DFT results

Crystal & Case & Functional & Remark & Hf 4f7/2 BE (vs. E_vac of the adsorbate-free surface, one-point calibration to experiment) [eV] \\
\hline
hydroxyl-covered monoclinic HfO2(-111) with OH densities of 2.3 nm⁻² (terminal) and 2.3 nm⁻² (bridging) & surface Hf atom (bonded to 6 O, and to O of the adsorbate; 1.6 Å below the adsorbate-free surface's top heavy atom) beside the adsorbed product of the step O-AlMeCl* + H2O → O-AlCl(OH)* + CH4 (earlier: AlMe2Cl monomer binds at O-H and loses Me as CH4), adsorbed at a surface density of 0.76 × 10¹⁴ per cm² & HSE06 ΔSCF on r2SCAN+rVV10 geometries & its lab check passed, but had no case like this; its calibration, in a metal, may not carry over; the product may have lower forms; less sure for a transition metal in a compound & 21.55 \\